Calculations on the gas-phase reaction TiI4 + N2H4 → Ti(NH2NH)I3 + HI with CCSD(T)//ωB97X-D3(BJ) (remark: the same calculation in ωB97M-V missed its lab check on transition metals' reaction enthalpies) yield a reaction enthalpy at 298 K of -4.5 kJ/mol.
With r²SCAN+rVV10//rev-vdW-DF2, we obtain for the surface reaction RuO(Me-amd)(ads) → Ru(Me-amd)(ads) + O(ads) on Ru(0001) (Me-amd: N,N'-dimethylacetamidinate) (remark: this method puts whole depositions too far uphill) a reaction energy (each species adsorbed separately) of -0.24 eV.
Calculations on vacancy-mediated migration of nickel in Al<sub>3</sub>Sc (scandium trialuminide) (space group Pm-3m) (on Al's site, paired with a vacancy of Al) with PBEsol on r²SCAN geometries (remark: the same calculation in r2SCAN missed its lab check) yield an activation energy of diffusion at a fixed vacancy concentration of 1.35 eV.
Calculations on an O atom (bonded to 1 In, 1 Ga and 1 Zn; to 1 In, 1 Ga and 2 Zn without the defect; 1.64 Å from the defect) at interstitial H (charge +1; as a hydroxyl; nearest metals Zn at 2.4 Å, Zn at 2.5 Å, Zn at 2.7 Å, In at 3.1 Å and Ga at 3.4 Å) in low-density amorphous structure of InGaZnO<sub>4</sub> at 5.53 grams per cubic centimetre with r²SCAN (remark: such values missed their lab check; a learned potential made the glass; includes a lasting rearrangement of the glass; the sign means little, as η is near 1) yield a quadrupole coupling C_Q of ¹⁷O of 3.04 MHz and a field-gradient asymmetry η of 0.99.
With r²SCAN+rVV10, we obtain for wurtzite AlN with Hf on 6.25% of the cation sites and compensating vacancies on 2.08% of the cation sites ((0001) film at -2% biaxial strain, one quasi-random Al44Hf3N48 cell) a mean Born effective charge of Al (perpendicular to c) of 2.55 e, a mean Born effective charge of Al (along c) of 2.69 e, a mean Born effective charge of Hf (perpendicular to c) of 3.54 e, a mean Born effective charge of Hf (along c) of 3.95 e, a mean Born effective charge of N (perpendicular to c) of -2.56 e and a mean Born effective charge of N (along c) of -2.71 e.
With r²SCAN on r²SCAN+rVV10 geometries, we obtain for a C atom (bonded to O and W; one of 4 alike) of intact adsorbed W(CO)6 on adsorbate-free Ir(111) (coverage 0.98 per nm²) (remark: at best metastable, as a reacted form is lower) a Bader charge of C (ground state) of 0.87 e, a Bader charge of C (with the core hole, counting its charge) of 0.24 e, an adsorbate's gain of Bader electrons with the core hole (which overstates the charge transfer) of 0.88 and a range of the initial-state C 1s shifts over the like atoms (highest less lowest) of 0.17 eV.
With RPBE-D3//r²SCAN+rVV10, we obtain for HCl adsorbed on α-cristobalite SiO2(101) with 4.9 NH2 per nm² (coverage 0.61 per nm², intact) (remark: not checked against measurements; the surface is metastable, as it has a lower form; at best metastable, as a reacted form is lower in r2SCAN+rVV10) an adsorption energy (negative if bound) of -0.42 eV.
Calculations on 4H-SiC:Sn (P63mc, 1.56% of C sites, [Sn] = 7.6×10²⁰ cm⁻³) (periodic array of neutral dopants, site beside 4 Si (hexagonal), at the undoped r2SCAN lattice, site symmetry 3m, no spin-orbit coupling) with TASK on r²SCAN geometries (remark: not checked against measurements) yield a calculated band gap of the undoped host of 2.955 eV.